Calculated properties

According to B2GP-PLYP-D3(BJ)//ωB97X-D3(BJ), the gas-phase dissociative electron attachment e⁻ + Sb(OH)(OiPr)2 → Sb(OiPr)2 + OH⁻ (remark: not checked against measurements) has a 0 K thermochemical threshold energy of 2.08 eV.